According to r2SCAN+rVV10, CoTh$_{6}$Cl$_{15}$ (space group #229) has a mean Bader effective charge Q$_{B}$ of Co of -2.46 e, a mean Bader effective charge Q$_{B}$ of Th of 2.18 e and a mean Bader effective charge Q$_{B}$ of Cl of -0.71 e.
According to r2SCAN+rVV10, LiNpCl6 (space group C2/m) has a mean Bader effective charge Q$_{B}$ of Li of 0.92 e, a mean Bader effective charge Q$_{B}$ of Np of 2.38 e and a mean Bader effective charge Q$_{B}$ of Cl of -0.55 e.
At the r2SCAN+U level, Cs$_{2}$Np$_{3}$O$_{8}$(SeO$_{3}$)$_{2}$ (space group #2) shows a mean Bader effective charge Q$_{B}$ of Cs of 0.92 e, a mean Bader effective charge Q$_{B}$ of Np of 2.90 e, a mean Bader effective charge Q$_{B}$ of Se of 2.09 e and a mean Bader effective charge Q$_{B}$ of O of -1.05 e.
At the DFT-r2SCAN level, Ir3InGa2 (space group P4/mmm) shows a mean Bader effective charge Q$_{B}$ of Ir of -0.89 e, a mean Bader effective charge Q$_{B}$ of In of 0.85 e and a mean Bader effective charge Q$_{B}$ of Ga of 0.91 e.
According to DFT-r2SCAN, Ti$_{2}$Pt$_{2}$Cu$_{2}$ZnAl (space group #115) has a mean Bader effective charge Q$_{B}$ of Ti of 1.51 e, a mean Bader effective charge Q$_{B}$ of Pt of -2.18 e, a mean Bader effective charge Q$_{B}$ of Cu of -0.37 e, a mean Bader effective charge Q$_{B}$ of Zn of 0.26 e and a mean Bader effective charge Q$_{B}$ of Al of 1.82 e.
According to DFT-r2SCAN, Ruddlesden–Popper Gd$_{2}$Ti$_{2}$O$_{5}$S$_{2}$ has a mean Bader effective charge Q$_{B}$ of Gd of 2.03 e, a mean Bader effective charge Q$_{B}$ of Ti of 2.33 e, a mean Bader effective charge Q$_{B}$ of O of -1.23 e and a mean Bader effective charge Q$_{B}$ of S of -1.27 e.
According to DFT-r2SCAN, CaAl2As2O7 (space group R32) has a mean Bader effective charge Q$_{B}$ of Ca of 1.69 e, a mean Bader effective charge Q$_{B}$ of Al of 2.56 e, a mean Bader effective charge Q$_{B}$ of As of 1.77 e and a mean Bader effective charge Q$_{B}$ of O of -1.48 e.
According to DFT-r2SCAN, BaCu$_{2}$SnS$_{4}$ (space group #5) has a mean Bader effective charge Q$_{B}$ of Ba of 1.53 e, a mean Bader effective charge Q$_{B}$ of Cu of 0.46 e, a mean Bader effective charge Q$_{B}$ of Sn of 1.54 e and a mean Bader effective charge Q$_{B}$ of S of -1.00 e.
According to DFT-r2SCAN, Ti$_{2}$CTe (space group #160) has a mean Bader effective charge Q$_{B}$ of Ti of 1.52 e, a mean Bader effective charge Q$_{B}$ of C of -2.09 e and a mean Bader effective charge Q$_{B}$ of Te of -0.94 e.
At the r2SCAN+rVV10 level, TlBaPS4 (space group P21/m) shows a mean Bader effective charge Q$_{B}$ of Tl of 0.67 e, a mean Bader effective charge Q$_{B}$ of Ba of 1.50 e, a mean Bader effective charge Q$_{B}$ of P of 1.58 e and a mean Bader effective charge Q$_{B}$ of S of -0.94 e.
According to r2SCAN+U, KBaUBr$_{6}$ (space group #163) has a mean Bader effective charge Q$_{B}$ of K of 0.87 e, a mean Bader effective charge Q$_{B}$ of Ba of 1.58 e, a mean Bader effective charge Q$_{B}$ of U of 2.03 e and a mean Bader effective charge Q$_{B}$ of Br of -0.75 e.
At the DFT-r2SCAN level, Ca$_{2}$CuZn$_{6}$ (space group #164) shows a mean Bader effective charge Q$_{B}$ of Ca of 1.35 e, a mean Bader effective charge Q$_{B}$ of Cu of -0.63 e and a mean Bader effective charge Q$_{B}$ of Zn of -0.34 e.